First-principles data

At the GFN1-xTB (tight binding) level, wurtzite GaN (P63mc) (at 7.5 GPa) shows a lowest optical phonon at the zone centre (negative if imaginary) of 94.46 cm⁻¹.

According to DFT-PBEsol, GaAlPAs (R3m, No. 160) (+1% biaxial strain in the (11-20) plane) has a lowest optical phonon at the zone centre (negative if imaginary) of 81.52 cm⁻¹.

At the GFN1-xTB (tight binding) level, Al3PAs2 (Imm2) shows an elastic Debye temperature of 367.5 K.

At the r2SCAN+rVV10 level, Se2S (C2) (-3% biaxial strain in the (001) plane) shows an energy relative to the unstrained cell of 3.678 meV/atom and a mean in-plane stress, positive in tension of -0.699 GPa.